[HISS] FePdRhGe (space group F-43m): calculated E_gap = 0.00 eV
[BEEF-vdW] NiPS (space group P3m1): calculated E_gap = 0.00 eV